| compound | symmetry | case | method | remark | substitution energy [eV] |
|---|---|---|---|---|---|
| Y2Au3Ga4Al | C222, No. 21 | Hf at the Y position (Hf_Y), on 1 of 6 sublattice sites | DFT (r2SCAN) | - | 1.95 |
| Hf4RhAu | P4/mmm | Ti substituting for Hf (13-fold site), 1 in 16 | DFT (r2SCAN) | - | 0.20 |
| Al2CO | R-3m, No. 166 | Sn at the Al position (Sn_Al) (next to 6 C), on 1 of 16 sublattice sites | DFT (r2SCAN) | doubtful | 5.27 |
| NiCu8 | I4/mmm | Li substituting for Cu (next to 10 Cu and 2 Ni), 1 in 24 | DFT-PBEsol | - | -0.04 |
| L21 NbRu2Al | - | Cr at the Al position (Cr_Al), on 1 of 8 sublattice sites | MACE-MPA-0 (machine-learned potential) | - | 2.46 |
| MgZn2-type CaCd2 | - | Na at the Ca position (Na_Ca), on 1 of 12 sublattice sites | hybrid DFT (HSE06) | - | 0.65 |
| Sr2AgGa | Amm2, No. 38 | K at the Sr position (K_Sr) (next to 4 Ag and 3 Ga), on 1 of 12 sublattice sites | DFT (r2SCAN) | - | 0.87 |
| Cr2AlC | R3m, No. 160 | vanadium at the Cr position (site 2 of 2), on 1 of 14 sublattice sites | DFT-PBEsol | - | -0.65 |